Calculated properties

ScCu2GaO4 in P-3m1, under biaxial strain of -1.5% in the (0001) plane | PBE (remark: doubtful) | directionally averaged hole effective mass (harmonic mean): 1.280 mₑ
ordered In0.5Al0.5P in P-6m2 | PBEsol | volume per atom: 22.1 Å³ per atom
Sn2SbI in P3m1 | PET-OMat-S (machine-learned potential) | elastic tensor component C11: 28.92 GPa | elastic tensor component C12: 8.15 GPa | elastic tensor component C13: 6.03 GPa | elastic tensor component C33: 15.18 GPa | elastic tensor component C44: -0.52 GPa
HfZrTi2N4 in R3m | AM05 (remark: doubtful: it includes the strain energy of another functional's geometry) | formation enthalpy: -1.80 eV per atom
Ta3NbWMo3 in Cmm2, under biaxial strain of +0.5% in the (001) plane | PET-OMAD-S (machine-learned potential) | strain-induced change in total energy: 0.583 meV per atom | avg. in-plane stress (+ = tension): 1.180 GPa
MgHfO3 in P4mm | LDA (remark: doubtful) | directionally averaged hole effective mass (harmonic mean): 1.661 mₑ
Cu2HfVO4 in P4/mmm, under 8 GPa | PBEsol | volume per atom: 9.7 Å³ per atom
Zr3Ta3Pb4 in Amm2 | vdW-DF-cx | mean density of states in a window of roughly ±0.2 eV centred on EF: 0.544 states/eV per atom